{"compound": "(010)-oriented HgCd2O3 surface", "space_group": "Imm2", "system": "10.8 Å thick", "method": "DFT-PBEsol", "γ_surf [J/m^2]": 0.77}
{"compound": "SrMgAg5", "system": "(100) film, about 7 Å thick, with Au for the outermost Ag", "method": "MVS", "remark": "doubtful", "mean density of states in a window of roughly ±0.2 eV centred on EF [states/eV per atom]": 0.337}
{"compound": "MgCaSrAsSb", "space_group": "Cmc21", "method": "DFT (LDA)", "remark": "doubtful: it includes the strain energy of another functional's geometry", "E_form [eV/atom]": -1.10}
{"compound": "Sn4S4Te3Se", "space_group": "Pm", "method": "r2SCAN+D3(BJ)", "crystallographic density Dx [g/cm3]": 5.418, "mean nearest-neighbour (NN) spacing [Å]": 2.683, "unit-cell parameter a [Å]": 6.624, "b-axis length [Å]": 3.853, "c [Å]": 12.79, "lattice parameter β (conventional cell) [°]": 91.45}
{"compound": "GaBNP", "system": "neutral Ga-on-B antisite (GaB) in a sheet, 32-site supercell", "method": "DFT (r2SCAN)", "conduction band minimum below the vacuum level [eV]": 3.89}
{"compound": "Mo3Ti3Ge2Si", "space_group": "P31m", "system": "neutral Mo-site vacancy (VMo), 27-site supercell", "method": "hybrid DFT (HSE06)", "mean density of states in a window of roughly ±0.4 eV centred on EF [states/eV per atom]": 0.470}
{"compound": "ordered Mg0.125Cd0.125Zn0.75O", "space_group": "Pm", "system": "substitutional S on the O site (SO) (site 5 of 8), 1 of 16 replaced", "method": "r2SCAN+D3(BJ)", "ΔE_sub [eV]": 1.73}
{"compound": "V3TaTe8", "space_group": "P-6m2", "system": "substitutional As on the Te site (As_Te) (site 4 of 4), 1 of 24 replaced", "method": "rVV10", "ΔE_sub [eV]": 0.48}
{"compound": "Au4Lu", "space_group": "I4/m", "method": "WC", "calculated band gap [eV]": 0.00}
{"compound": "CsSr2BiO5", "space_group": "Immm", "method": "mBJ", "strong-absorption edge at α = 10 × 10⁴ cm⁻¹ [eV]": 3.394, "reflectivity at 589 nm [%]": 10.73, "RI at 589 nm": 1.974, "k (589 nm)": 0.000, "RI at 193 nm": 1.670, "k (193 nm)": 0.455}
{"compound": "LiLuSTe", "space_group": "P3m1", "method": "DFT-PBEsol", "elastic stiffness c13 [GPa]": 25.42, "elastic stiffness c33 [GPa]": 62.15, "elastic stiffness c44 [GPa]": 6.82, "Poisson's ratio from the Hill-averaged bulk and shear moduli": 0.340, "longitudinal acoustic velocity (polycrystalline average) [km s⁻¹]": 3.338, "transverse sound velocity vt of the polycrystalline aggregate [km s⁻¹]": 1.644}
{"compound": "(101)-oriented IrFe5 surface", "space_group": "P4/mmm", "system": "8.0 Å thick", "method": "DFT-PBEsol", "γ_surf [J/m^2]": 2.94}
{"compound": "Ga5Al3N7P", "space_group": "P3m1", "system": "Fe substituting for Ga (site 2 of 5), 6.67% Fe", "method": "DFT (r2SCAN)", "remark": "doubtful: the moment doesn't fit the electron count, so bands are partly filled on this k-mesh", "net magnetic moment of the simulation cell (spin only) [Bohr magnetons]": 4.434, "largest atomic spin magnetic moment [Bohr magnetons]": 3.641}
{"compound": "(010)-oriented Co5MoTi6 surface", "space_group": "Cmmm", "system": "18.8 Å thick", "method": "DFT-PBEsol", "mean density of states in a window of roughly ±0.2 eV centred on EF [states/eV per atom]": 0.833}
{"compound": "Fe3Co4", "space_group": "I4/mmm", "system": "neutral Co-on-Fe antisite (site 1 of 2), 35-atom cell", "method": "DFT (r2SCAN)", "mean density of states in a window of roughly ±0.4 eV centred on EF [states/eV per atom]": 0.494, "spin polarization near the Fermi level [%]": -47.39, "net magnetic moment of the simulation cell (spin only) [Bohr magnetons]": 79.66, "largest atomic spin magnetic moment [Bohr magnetons]": 3.066}
{"compound": "Zn4ScLa", "space_group": "F-43m", "method": "TM", "mean density of states in a window of roughly ±0.4 eV centred on EF [states/eV per atom]": 0.680}
{"compound": "ordered Ba0.5Sr0.25Ca0.25Se0.5S0.5", "space_group": "P2/m", "method": "hybrid DFT (HSE06)", "mean bond length at the Se site for 6-fold coordination [Å]": 3.134, "mean bond length at the S site for 6-fold coordination [Å]": 3.132}
{"compound": "MoTa2N3", "space_group": "P-62m", "method": "hybrid DFT (HSE06)", "calculated band gap [eV]": 0.00}
{"compound": "Al3Hf4", "space_group": "P6/mmm", "system": "substitutional Y on the Hf site (YHf) (14-fold site), 25% Y-doped, under +3% (0001) epitaxial strain", "method": "DFT (r2SCAN)", "mean density of states in a window of roughly ±0.4 eV centred on EF [states/eV per atom]": 0.586}
{"compound": "ordered W0.5Mo0.5Ge2", "space_group": "Cmmm", "system": "neutral Mo-site vacancy (VMo), 36-site supercell", "method": "DFT-PBEsol", "mean density of states in a window of roughly ±0.4 eV centred on EF [states/eV per atom]": 0.221}
{"compound": "(110)-oriented TaNaN2 surface", "space_group": "I-42d", "system": "11.3 Å thick", "method": "DFT-PBEsol", "E_vac − E_VBM [eV]": 3.84}
{"compound": "Ca3Sr2Ba4", "space_group": "C2/m", "method": "HISS", "mean density of states in a window of roughly ±0.2 eV centred on EF [states/eV per atom]": 1.322}
{"compound": "ZrPdIn2", "space_group": "Cmcm", "system": "(010) surface, 10.4 Å film", "method": "hybrid DFT (HSE06)", "mean density of states in a window of roughly ±0.2 eV centred on EF [states/eV per atom]": 0.457}
{"compound": "NiPdCoFe", "space_group": "P4mm", "method": "PET-OMat-S (machine-learned potential)", "B0 [GPa]": 167}